Simulation summary

* EtI adsorbed on dried amorphous SiO2, with strained, exposed Si and 1.4 free OH per nm², coverage 0.69 per nm², intact: r2SCAN+rVV10 (remark: one small patch, and a learned potential made the glass; the surface is metastable, as it has a lower form) adsorbate charge state from Bader charge analysis (net charge, electron gain negative) 0.05 e, adsorption-induced change in vacuum level, ΔE<sub>vac</sub> 0.03 eV
* conversion of surface-bound cyclo[C(CC)CHCHCCHCH] to cyclo[C(CC)CCHCCHCH] by O adatoms, with OH* as co-product, on Ru(10-11): RPBE//rev-vdW-DF2 (remark: not checked against measurements) energy of reaction with all species adsorbed separately 0.76 eV
* amorphous InGaZnO<sub>4</sub> quenched at 270 K/ps, O atom (bonded to 1 In and 2 Ga; to 1 In, 2 Ga and 1 Zn without the defect; 3.80 Å from the defect) at an O vacancy (charge +2; the missing O was bonded to 2 In and 2 Zn; nearest metals Zn at 1.6 Å, Zn at 1.9 Å, In at 2.5 Å, In at 2.6 Å and Ga at 3.0 Å): r²SCAN (remark: not checked against measurements; a learned potential made the glass; includes a lasting rearrangement of the glass; without the cell's charged background, about 0.2 eV higher per unit of positive charge; with the core hole its sign may differ) initial-state O 1s core-level shift (CLS) from the mean O binding energy in the defect-free film -0.06 eV, initial-state O 1s core-level binding energy shift relative to the same atom in the defect-free structure -0.20 eV
* monoclinic zirconia, S-on-O substitution (SO), charge +2, on the O site with 3 Zr at 2.05 to 2.16 Å, atom: S with 1 O at 1.70 Å and 4 Zr at 2.52 to 3.33 Å, part of the defect: PBEsol ΔSCF on r2SCAN geometries (remark: such values missed their lab check, which had only other elements) S 2p core-level shift with respect to S_O in the 0 charge state 2.87 eV
* the gas-phase dissociative ionization e⁻ + BH(OiPr) → B(OiPr) + H⁺ + 2 e⁻: r2SCAN-D4//ωB97X-D3(BJ) (remark: not checked against measurements) minimum energy thermochemically required for the reaction at 0 K 16.23 eV
* SiGe:In (F-43m, N_In = 7.3×10²⁰ cm⁻³, 3.12% of Ge sites), neutral dopants arranged periodically in an ordered alloy, fixed undoped r2SCAN cell, without spin-orbit interaction: r²SCAN (remark: not checked against measurements) doping-induced valence band edge shift (aligned at the host cores) 0.159 eV, unfolded spectral weight of the valence band maximum 90 %, VBM weight on In 5.8 %, CBM shift upon doping, with host-core alignment 0.054 eV, remaining spectral weight at the bottom of the conduction band 98 %, In character of the CBM 1.2 %
* amorphous HfO<sub>2</sub> with 6.7 OH/nm², benzoic acid adsorbed, 1.19 nm² of surface per supercell: optB88-vdW//r2SCAN+rVV10 (remark: not checked against measurements; one patch of a glass that a learned potential made) E<sub>ads</sub> of the molecule (negative = bound) -1.74 eV
* [1-10](221) symmetrical tilt boundary in rutile-type TiO<sub>2</sub>: r²SCAN (remark: may depend on the cell's size) largest interstitial site radius, taken to the nearest atomic centre rather than the atom's surface 2.26 Å
* amorphous Al<sub>2</sub>O<sub>3</sub> with an OH coverage of 7.2 nm⁻², etch step *Al + *OH + HF(g) + H2O(g) → *Al-F + H2O(g) + H2O(g) (HF turning OH into H2O, with H2O as the proton's relay), periodic surface cell, 1.11 nm² in area: RPBE//r2SCAN+rVV10 (remark: not checked against measurements; a lower path may exist; one patch of a glass that a learned potential made; the surface is metastable, as it has a lower form) activation barrier relative to the adsorbed state 0.36 eV, transition-state energy relative to the separated reactants -0.37 eV, barrier for the reverse step, starting from the adsorbed products 0.28 eV
* Cl<sub>2</sub> adsorbed on the β-Si<sub>3</sub>N<sub>4</sub>(0001) surface bearing 6.0 F and 6.0 NH groups per nm², associative (non-dissociative) adsorption at 0.67 nm⁻²: ωB97M-V//r2SCAN+rVV10 (remark: not checked against measurements) electronic adsorption energy ΔE<sub>ads</sub>, exothermic negative -0.33 eV
* diamond cubic Si (Fd-3m), Sb on Si's site next to interstitial N, charge +2, Cs symmetry, local vibrational mode: the highest of 2, mainly a stretch of Si-N: PBEsol at r2SCAN's lattice harmonic frequency calculated in the 64-atom host supercell with one k-point 841 1/cm
* clean (110) surface of molybdenum, reaction Hf(NMe2)4 → C8H23HfN4* + H* (by C-H scission; Hf(NMe2)4 = tetrakis(dimethylamido)hafnium) at a full inhibitor layer of butanal (bound by butanal → C4H7O* + ½ H2; 5.9 per nm²), less one molecule per cell,, lateral cell area 1.54 nm², under 10 Pa of gas: transition-state theory on r2SCAN+rVV10 (remark: not checked against measurements; a product has no bond to the surface, and might desorb; with estimated vibrations) log10 of the reverse rate constant in s⁻¹ at 250 °C 1.9
* Al<sub>3</sub>Zr<sub>4</sub> (P6/mmm), Al interstitial (Al<sub>i</sub>): PBEsol + transition-state theory with r2SCAN vibrations (remark: the same calculation in r2SCAN missed its lab check on diffusion in compounds; a lower path may exist) log10(D<sub>defect</sub>,c / cm² s⁻¹) at 300 °C -10.1
* the reaction Ti(cyclo[CCHCHCHCH])* → Ti* + cyclo[CCHCHCHCH]* on Si-terminated C54-TiSi2(111): optB88-vdW//rev-vdW-DF2 (remark: the same calculation in rev-vdW-DF2 missed its lab check) intrinsic activation energy of the surface step, from the adsorbed reactant 2.28 eV
* gas-phase dissociative ionization e⁻ + PtMe3(OH) → PtMe2(OH)⁺ + CH3 + 2 e⁻: B2GP-PLYP-D3(BJ)//ωB97X-D3(BJ) (remark: not checked against measurements) minimum energy thermochemically required for the reaction at 0 K 9.96 eV
* near-interfacial O_i defect in an a-HfO<sub>2</sub>/a-SiO<sub>2</sub> stack, 1.8 Å into the amorphous HfO2 from interface 2, bonded to 4 Hf at charge +2, bonded to 2 Hf + 1 Si at charge -2: HSE (remark: one site in one model; includes a wider rearrangement of the stack; the defect moves or rebonds away from this site; not converged with the cell's size; this method missed its lab check) defect effective U parameter centered on charge state +1 -0.71 eV, defect effective U parameter centered on charge state 0 1.14 eV
* P-doped 4H-SiC (P6₃mc, 3.0×10²¹ cm⁻³, 6.25% of Si sites substituted), r2SCAN cell dimensions of the dopant-free crystal, periodic neutral dopants, k site 4-fold coordinated by C, local point group 3m, spin-orbit effects excluded: HSE06 on r2SCAN geometries (remark: this method missed its lab check; another form is close in energy, and other methods may prefer it) m*<sub>opt</sub> (electrons) 0.489 mₑ, intraband plasma frequency 2.92 eV
* a single Ni adatom on bare NiSi(010), in the setting Pnma, whose b is the shortest axis: transition-state theory on r2SCAN+rVV10 (remark: this method missed its lab check on barriers; the thin slab distorts; the surface is metastable, as it has a lower form) single-path hopping rate in the second most favourable direction at 25 °C 3.8e-27 s⁻¹, single-path hopping rate in the second most favourable direction at 100 °C 3e-19 s⁻¹, single-path hopping rate in the second most favourable direction at 250 °C 3.1e-10 s⁻¹, single-path hopping rate in the second most favourable direction at 400 °C 3e-05 s⁻¹